Calculated properties

gaseous MnMe, name: methylmanganese by PBE0-D3(BJ)//ωB97X-D3(BJ) (remark: the quintet is spin-contaminated, so the true gap may differ much; a ground state's spin is unsure) -> electronic energy of the quintet relative to the septet 0.15 eV